[MACE-MPA-0 (machine-learned potential)] orthorhombic CrTa (Cmmm, orthorhombic): bulk modulus B = 240 GPa
[PET-OMat-S (machine-learned potential)] SnPbGe2 (P-4m2): elastic stiffness constant C44 = 29.58 GPa, ν_VRH = 0.268, polycrystalline longitudinal elastic wave velocity vl = 3.387 km/s, transverse elastic wave velocity in the polycrystal = 1.907 km/s, Debye temperature ΘD from the average sound velocity = 199.5 K
[HSE06] SnGeSSe3, two-dimensional structure (remark: doubtful): ionization energy = 6.44 eV
[PBEsol] tetragonal Lu6ZnPbC2 (P4/mmm, tetragonal): volume per atom = 20.7 Å³/atom